First-principles data

[r²SCAN+rVV10] α-cristobalite SiO2(101) with 4.9 single silanols per nm², band of the antisymmetric deformation of CH3 bonded to C (4 modes per cell) at the reacting site after the step O-SiMe3* + AlMe2(OiPr) → O-AlMe(OiPr)* + SiMe4 (earlier: SiMe3(NMe2) binds at O-H and loses NMe2 as HNMe2), 1.6 nm² cell (remark: not checked against measurements; the product may have lower forms): infrared intensity (per cell, field normal to the surface) = 2.3 km/mol
[TASK on r²SCAN geometries] Al_Zn-doped cubic ZnS (F-43m) at 3.12% Zn-site occupancy (8.0×10^20 cm^-3), periodically repeated neutral dopants, lattice constants fixed at the undoped r2SCAN values, no SOC (remark: not checked against measurements; the sampled k-points may miss some valleys): Fermi level above the conduction band edge (undoped host with as many electrons in jellium) = 0.868 eV
[HSE06] ferroelectric orthorhombic hafnia, zirconium substitutional on hafnium adjacent to a fluorine substitutional on oxygen (ZrHf–FO), minimum-energy configuration at every charge state (remark: the supercell may bias an open shell's anisotropy; not checked against measurements): lowest principal value of the elastic dipole (positive if it expands the crystal) (charge 0) = 1.3 eV, middle principal value of the elastic dipole (positive if it expands the crystal) (charge 0) = 4.3 eV, highest principal value of the elastic dipole (positive if it expands the crystal) (charge 0) = 9.0 eV
[rev-vdW-DF2//r²SCAN+rVV10] hydroxylated anatase TiO2(001) surface with a terminal OH density of 4.7 nm⁻², reaction O-H* + Ta(NMe2)5 → O-Ta(NMe2)4* + HNMe2 (first ligand exchange), surface cell area 1.28 nm² (remark: not checked against measurements): reaction energy (from the separated reactants to the separated products) = -0.95 eV, reaction energy (from the separated reactants to the separated products, at the best site found) = -1.43 eV, reaction energy (from the separated reactants to the adsorbed products, before desorption) = -1.61 eV, desorption energy of the gaseous product = 0.67 eV
[optB86b-vdW] AbC AcB-stacked ZrSSe on ZrS2, with ZrSSe ordered Se-Zr-S from the bottom, registry given bottom first, anions in caps, strained to a shared lattice constant a (remark: not checked against measurements): valence band maximum relative to the vacuum above = -5.888 eV, conduction band minimum relative to the vacuum above = -5.344 eV
[RPBE//r²SCAN+rVV10] clean (001) surface of InAs in the β2(2×4) structure, reaction Si2H6(g) → SiH3* + SiH3* (dissociative adsorption) at the two atoms of one dimer (bare As and bare As), top dimer, 2.96 nm² surface cell (remark: not checked against measurements): adsorption energy before reaction (negative if bound) = 0.26 eV, reaction energy (from the separated reactants to the product) = 0.86 eV
[RPBE on r²SCAN geometries] Hf on Ta's site in amorphous Ni50Ta50, mean over sites (remark: not checked against measurements; a learned potential made the glass; only 2 sites gave a value): substitution energy (against bulk Hf and bulk Ta) = 0.03 eV
[r²SCAN] P substituting for Si at the tetragonal WSi2(110)/Ti-terminated TiN(111) coincidence interface, substituting on the most open Si site, one solute atom per 0.71 nm², matched at 4:9 surface cells, rotated by 0.2°, TiN strained by 1.2% and 0.4% (remark: not checked against measurements; an idealized interface, with no sites tried inside the TiN): segregation energy from a substitutional site in bulk WSi2 (negative if bound) = -0.28 eV
[RPBE//rev-vdW-DF2] CH3CCH* → CH2CCH* + H* on the Si/Ti-terminated C54-TiSi2(131) surface (lattice parameters a < b < c): activation barrier from the adsorbed reactant = 1.09 eV, energy of the transition state relative to the gas-phase reactant = -0.86 eV
[rev-vdW-DF2] the reaction AlH(CH3)2* + CuCl* → AlH(CH3)2Cl* + Cu* on Al/Cu-terminated η2-CuAl(001) (axes b < c < a) (remark: this method missed its lab check): activation barrier from the separately adsorbed reactants = 0.55 eV
[RPBE ΔSCF on r²SCAN+rVV10 geometries] bare Ir(111), Cl atom (bonded to W; Cl-W 2.31 Å) of intact adsorbed WCl6, coverage 0.98 per nm² (remark: its lab check passed, but had no case like this; at best metastable, as a reacted form is lower): core-level Cl 2p3/2 binding energy (from the Fermi level, calibrated to one measured line) = 197.94 eV
[B3LYP-D4/C-PCM] wet-etch step cleaving the Si-H bond of SiH(GeH3)2-H (SiGe cluster model) with F⁻ and NH4⁺ in water, associative reaction path, 1 M etchant as a preformed complex, 3 added explicit waters (remark: this method missed its lab check): Gibbs energy rise at 25 °C (between the two points that set ωB97M-V's barrier) = 112.7 kJ/mol
[HSE06] polar orthorhombic (Pca21) ZrO2 with Ba on 3.12% of the cation sites and W on 3.12% of the cation sites, σ = 0, single SQS configuration, Zr30BaWO64 (remark: not checked against measurements): mean optical permittivity = 4.66
[r²SCAN+rVV10] CH4 on Si(100)-(2×1) with each dimer atom capped by a single Br, undissociated, 0.85 molecules/nm²: deformation energy of the surface = 0.00 eV, deformation energy of the adsorbate = 0.00 eV, interaction energy of the deformed adsorbate and surface = -0.13 eV, nonlocal dispersion term of the adsorption energy = -0.08 eV, zero-point energy change on adsorption = 0.02 eV, highest harmonic wavenumber of the adsorbate = 3146 cm-1
[LDA on r²SCAN+rVV10 geometries] a shorted capacitor of polar (Pca21) HfO2 (111) between Ru(0001) electrodes, 6 cation planes thick, hcp Ru strained to fit the film, abrupt single-domain model, polarization counted from cubic fluorite, polarized from bottom to top, with one O vacancy just above cation plane 4 from the bottom (by its place in the cubic fluorite), on a site that is threefold in the bulk, one per 45 Å², neutral cell (remark: not checked against measurements; the defect may be spread over several sites; includes a change in the film far from the defect): vacancy formation energy (relative to O2 at 0 K, uncorrected) = 6.40 eV
[HSE06 ΔSCF on r²SCAN geometries] β-gallium(III) oxide (C2/m), sulfur substitutional on oxygen adjacent to a beryllium substitutional on gallium (SO–BeGa), charge +3, on the O site with 4 Ga at 1.87 to 2.07 Å and the Ga site with 6 O at 1.94 to 2.07 Å, atom: S with 2 O at 1.58 to 1.59 Å, 1 Be at 2.12 Å and 1 Ga at 2.48 Å, part of the defect (remark: such values missed their lab check, which had only other elements): core-level S 2p binding-energy shift (relative to S on O's site at charge 0) = 5.83 eV